First-principles data

With HSE06 on r2SCAN geometries, we obtain for an O atom (bonded to 2 In and 2 Zn at 2.09 to 2.17 Å) in amorphous indium-zinc oxide (1:3 In:Zn) (defect-free, quenched sample 1) (remark: such values missed their lab check; a learned potential made the glass) a ¹⁷O quadrupole coupling C_Q (eQV_zz/h) of 4.54 MHz.
With optB88-vdW//rev-vdW-DF2, we obtain for WF_ads → W_ads + F_ads on tetragonal-phase WSi2(112), Si-terminated (remark: this method puts whole depositions too far uphill) a Δ_rE for separately adsorbed species of 0.48 eV.
Calculations on Nb-O bond breaking by HF(aq) plus H3O⁺(aq) in Nb2O5 modeled as a NbO(OH)2-ONbO(OH)2 cluster (3 further explicit waters, etchant at 1 mol/L, its parts already together, an alternative to the lowest path found, a path on which the metal first binds the new group) with ωB97M-V/SMD//B3LYP-D4 (remark: this method missed its lab check; the metal has fewer neighbors than in many solids, so may react far more easily than its film; the metal may hold too few waters; ωB97M-V's barriers on metals are below measured ones; forms with a further bridge, which can be much lower, were left out) yield an activation free energy at 25 °C (largest rise from the reactants or any earlier minimum) of 53.6 kJ/mol.
With r2SCAN+rVV10, we obtain for wurtzite ZnO alloyed with Mg at 33.3% of the cation sites ((0001) film at +1% biaxial strain, one quasi-random Zn32Mg16O48 cell) (remark: not checked against measurements) an a-axis lattice constant of 3.271 Å and a lattice parameter c of 5.098 Å.
With r²SCAN, we obtain for ZnO (P63mc) with Sn on 6.25% of the Zn sites (2.6×10²¹ cm⁻³) (periodic array of neutral dopants, at the undoped r2SCAN lattice, site symmetry 3m) (remark: not checked against measurements) a mean radius R_1 of the first coordination shell of Sn of 2.207 Å, a minimum nearest-neighbour distance of Sn of 2.133 Å, a d_max(Sn–NN) of 2.428 Å, an off-centre displacement of tin of 0.18 Å and a mean NN distance d_NN of the replaced atom (undoped host) of 1.973 Å.
Calculations on a C atom (bonded to 3 Si at 1.86 to 1.90 Å and 1 Al at 1.99 Å; 0.8 Å into the 4H-SiC from the interface at the C face (000-1) of 4H-SiC) in a stack of Al2O3 on 4H-SiC(0001) with HSE06 ΔSCF (remark: atoms' shifts narrowly missed their lab check; one small model of the interface) yield a C 1s binding energy shift relative to the average inside the 4H-SiC of 0.02 eV.
Calculations on the gas-phase electron-impact dissociative ionization e + IrHCl → IrH⁺ + Cl + 2e with PBE0-D3(BJ)//ωB97X-D3(BJ) (remark: not checked against measurements) yield a minimum energy thermochemically required for the reaction at 0 K of 12.19 eV.
Calculations on Cu(CH3C(O)CHC(CH2)O)(acac) adsorbed on Al-terminated θ-CuAl2(001) (acac: acetylacetonate) with rev-vdW-DF2 (remark: this method missed its lab check; the surface itself rearranges; a bond is so stretched that an adsorbate may be little more than its pieces) yield a formation energy relative to Cu(s), CH4(g), H2O(g) and H2(g) of 6.80 eV.
Calculations on the IrF6/CH3CH2OH thermal ALD process for Ir on Ir(111) (doses: 10 Pa for 2 s then 100 Pa for 10 s, with 5 s purges) with a mean-field microkinetic model on RPBE//rev-vdW-DF2 (worse than guessing on published processes) (remark: this model missed its lab check; etching, with solid C favoured; that may be false, as this functional puts deposition too far uphill; etching may be this functional's error) yield a net growth per cycle of iridium at a deposition temperature of 400 °C of -3.3 atoms/nm².
With r2SCAN+rVV10, we obtain for the reaction Ru(dmbd)(CO)3 → RuC9H10O3(NH2)* (in which the surface's Si-N bond parts, with what it took from the surface in brackets; Ru(dmbd)(CO)3 = tricarbonyl(2,3-dimethylbutadiene)ruthenium) at a full inhibitor layer of acetic acid (bound by AcOH + NH2* → C2H3O2* + NH3; 4.3 per nm²) on amorphous Si3N4 with 4.3 NH2 and 4.3 NH per nm² (1.16 nm² cell) (remark: one patch of a glass that a learned potential made; the slab has a lower form) a r‡(O–Si) for the reacting atoms of 2.15 Å, a r‡(C–N) for the reacting atoms of 1.49 Å and a r‡(Si–N) for the reacting atoms of 1.94 Å.
Calculations on an O atom (neighbours Zn at 1.93 Å (which has 3 O), In at 2.04 Å (5 O), In at 2.09 Å (5 O); 3.02 Å from the defect) at an O vacancy (charge +1; the missing O was bonded to 1 In and 3 Zn; nearest metals Zn at 1.5 Å, Zn at 2.1 Å, In at 2.5 Å, Zn at 3.5 Å and Ga at 3.6 Å) in amorphous 2:1:2 indium-gallium-zinc oxide with r²SCAN (remark: not checked against measurements; a learned potential made the glass; it may ionize in a larger cell; this form is never the stable one in HSE06) yield an A_iso(¹⁷O) of -29.3 MHz, a smallest-magnitude principal value of the ¹⁷O hyperfine tensor of -22.1 MHz, a ¹⁷O hyperfine coupling A_yy (intermediate-magnitude principal value) of -22.6 MHz and a principal value of A(¹⁷O) with the largest magnitude of -43.2 MHz.
With PBE0-D3(BJ)//ωB97X-D3(BJ), we obtain for the gas-phase dissociative electron attachment e⁻ + BCl(NH2)2 → BCl(NH2) + NH2⁻ (remark: not checked against measurements) a minimum energy thermochemically required for the reaction at 0 K of 4.82 eV.
Calculations on monoclinic (P21/c) HfO2 with Zr on 50% of cation sites, the dopants filling adjacent cation planes in turn, normal to the polar phase's b axis (stress-free, Hf16Zr16O64 cell) with HSE06 yield a theoretical band gap (counting any defect levels) of 5.5 eV.
Calculations on O3 adsorbed at the bare (110) facet of GaAs (coverage 0.74 per nm², intact) with r2SCAN+rVV10 (remark: at best metastable, as a reacted form is lower in r2SCAN+rVV10; a bond of the surface opens) yield a sum of the net atomic Bader charges over the adsorbate of -1.37 e and a ΔE_vac on adsorption of 0.16 eV.
Calculations on the gas-phase EI fragmentation pathway CH2F + e⁻ → CH2 + F⁺ + 2e⁻ with r2SCAN-D4//ωB97X-D3(BJ) (remark: not checked against measurements) yield a minimum energy thermochemically required for the reaction at 0 K of 22.61 eV.
With r2SCAN+rVV10, we obtain for the reaction O-H* + Si3H8 → O-SiH2(SiH3)* + SiH4 on amorphous Al2O3 with 7.2×10¹⁴ OH/cm² (1.11 nm² cell) (remark: one patch of a glass that a learned potential made; other bonds change too; the slab has a lower form) a Si–O bond length of the newly formed bond in the product of 1.60 Å.
Calculations on perovskite-structured SrTiO3 ((110) film at -0.5% biaxial strain, space group C2/m, pseudocubic axes a ≤ b, single domain at 0 K and fixed strain) with LDA (remark: the same calculation in r2SCAN+rVV10 missed its lab check; functionals disagree on whether it's polar; omits the quantum motion that keeps real SrTiO3 non-polar) yield an isotropic average of the static dielectric tensor of 440, a static ε_r perpendicular to the film surface of 450, an a-axis static dielectric constant of 530, a static κ along the b axis of 406 and a static k value in the c direction of 381.
With RPBE//r2SCAN+rVV10, we obtain for the reaction O(g) → O(surface) on 4H-SiC(0001), with one H on each top Si atom, after adsorbing 24.4 O per nm² (0.98 nm² cell) (remark: r2SCAN+rVV10 missed its lab check on metals; a rebuilt layer, which a real surface needn't reach; on the hexagonally stacked one of this polytype's two terraces) an average ΔE of reaction over the coverage range from zero to the present coverage of -6.12 eV.
Calculations on SiMe2(NMe2)2 adsorbed on bare amorphous InGaZnO4 (coverage 0.86 per nm², intact) with r2SCAN+rVV10 (remark: one small patch, and a learned potential made the glass) yield a closest bonding distance of adsorbate N to surface Zn of 2.13 Å, a largest change in Si–N bond distance upon adsorption of 0.073 Å, a largest change in C–N bond distance upon adsorption of 0.055 Å and a largest change in Si–C bond distance upon adsorption of -0.020 Å.
With RPBE ΔSCF on r2SCAN+rVV10 geometries, we obtain for a C atom (in C2H6N; bonded to 3 H and N; one of 2 alike) of the adsorbed product of the step SiMe3(NMe2) → SiMe3* + NMe2* on bare Cu(100) surface (coverage 0.99 per nm²) (remark: not checked against measurements; the product may have lower forms) a C 1s core-electron binding energy shift (ΔCEBE) from C with 3 H and one N as bonded neighbours in an isolated DMATMS molecule, adsorbate-free work function added of -1.71 eV.
With r2SCAN+rVV10//rev-vdW-DF2, we obtain for AlH(CH3)2F* on Al-terminated Al3Ti(110) (remark: the same calculation in rev-vdW-DF2 missed its lab check) a formation energy relative to Al(s), CH4(g), HF(g) and H2(g) of -1.58 eV.
With PBE0-D3(BJ)/SMD//B3LYP-D4 with no outer waters, we obtain for the aqueous equilibrium [In(H2O)6]³⁺ + C6H6NO6³⁻ ⇌ [In(C6H6NO6)(H2O)3] + 3 H2O (ligand, in any protonation state: nitrilotriacetate) (remark: the same calculation in ωB97M-V/SMD missed its lab check; the method's mean absolute error on like measurements is 8.8 log units) a log10 of the association constant at 25 °C of 43.6.
With RPA+rSE@PBEsol//r2SCAN+rVV10, we obtain for H2O adsorbed at the bare (101) facet of anatase-phase TiO2 (coverage 0.86 per nm², intact) (remark: this method missed its lab check) an adsorption energy E_ads (negative = exothermic) of -1.21 eV.
With r2SCAN molecular dynamics, we obtain for the recoil ejection of F from the surface of initially bare TiN(100), then modified (added F: 22.4 per nm²) (kick along the outward normal to the F atom, which has 1 F-Ti bond to the surface and is outermost, 0.71 nm² cell at 0 K, one trajectory after a recoil of 5.929 eV) a maximum force opposing ejection of the F atom of 4.20 eV/Å, an outward normal displacement of F at peak force of 0.45 Å, an angle between the flight direction and the surface normal as the F comes clear of 0 °, a parallel kinetic energy E_∥ of F on clearing the surface of 0.00 eV, an E_k(slab) when the F gets clear of the surface of 0.38 eV and a greatest atomic displacement in the substrate at the instant the recoiling F escapes of 0.25 Å.